Calculated properties

- NaHSO₄·H₂O (010) in Cc, top layer O (out of HO), then H (out of HO) and H, from the bulk band edges: HSE06 hybrid DFT EA 1.3 eV
- CsSb₂F₇ (100) in C2/c, top layer half a layer of F, then SbF, from the bulk band edges: HSE06 hybrid DFT EA 2.3 eV
- Mg₃CdTe₄ (001) in P4̄m2, top layer half a layer of Cd, then Te, from the bulk band edges: r²SCAN+rVV10 EA 3.4 eV
- BaCaCr2O8 in P-3m1, (10-12) surface, ending in O over CrO3, from the bulk band edges: HSE06 hybrid DFT EA 4.2 eV
- Ba4Mn3O10 in Cmce, (010) surface, ending in BaO over Mn, from the bulk band edges: r²SCAN+U EA 1.4 eV
- Ca₂Sn₃O₈ (001) in C2/m, top layer O, then O and 2 Sn, from the bulk band edges: HSE06 hybrid DFT EA 3.9 eV
- Sr₃P₄ (130) in Fdd2, top layer P, then 3 P, from the bulk band edges: r²SCAN+rVV10 EA 2.8 eV
- Ag2GeTe3 in Cc, (010) surface, ending in Te over GeTe, from the bulk band edges: r²SCAN+rVV10 EA 4.9 eV
- Hf₇ZrO₁₆ (100) in P1̄, top layer 2 O, then 2 O and HfZrO₂, from the bulk band edges: r2SCAN meta-GGA EA 1.8 eV
- BaSrAg₂P₂ (0001) in P3̄m1, top layer half a layer of Ba, then AgP, from the bulk band edges: r²SCAN+rVV10 (remark: The ionisation energy lies outside the usual range, so it may be wrong) EA 1.1 eV
- half-Heusler NbRuSb (100), top layer half a layer of Ru, then NbSb, from the bulk band edges: HSE06 hybrid DFT EA 3.4 eV
- AgRhF₆ (101̄) in P1̄, top layer F, then 2 F, from the bulk band edges: r2SCAN meta-GGA EA 7.9 eV
- Mg₃In₂Se₆ (112̄0) in R3, top layer In₂Se₃, then Mg₂Se₂, from the bulk band edges: r²SCAN+rVV10 EA 4.7 eV
- BaAu2GeSe4 in I222, (001) surface, ending in AuSe2 over BaGe, from the bulk band edges: r²SCAN+rVV10 EA 4.3 eV
- Si₂SeS₃ (401̄) in Cm, top layer S, then S, from the bulk band edges: HSE06 hybrid DFT EA 3.3 eV
- Yb₄Mg₃H₁₄ (202̄1) in P6̄2m, top layer 3 H (out of 5 H), then H, from the bulk band edges: r2SCAN meta-GGA EA 2.0 eV
- VO(S₂O₇)(SO₄) in P1̄, (010)-oriented surface, top layer O, then 4 O, from the bulk band edges: r²SCAN+rVV10 EA 8.6 eV
- BaPtF₆ (101̄0) in R3̄m, top layer F, then 2 F and BaPt, from the bulk band edges: HSE06 hybrid DFT EA 4.5 eV
- Ca(H₂SO₄)₂(HSO₄)₂ (001) in P1̄, top layer HO, then O, from the bulk band edges: r²SCAN+rVV10 EA 1.7 eV
- C₂H₄LiO₅P (010) in P2₁/c, top layer H, then Li, from the bulk band edges: HSE06 hybrid DFT EA 1.0 eV
- orthorhombic La₂Ti₂O₇ (010) in Cmc2₁, top layer O, then LaO, from the bulk band edges: HSE06 hybrid DFT EA 3.0 eV
- LaZnSbO (100) in P4/nmm, top layer LaZnSbO, then LaZnSbO, from the bulk band edges: r2SCAN meta-GGA EA 3.1 eV
- Rb₂MnTe₂ (130) in Ibam, top layer Rb, then half a layer of Te and RbTe, from the bulk band edges: r²SCAN+rVV10 EA 0.8 eV
- stannite Cu2MnSnSe4 in I-42m, (110) surface, ending in Cu2Se2 over MnSnSe2, from the bulk band edges: HSE06 hybrid DFT EA 4.9 eV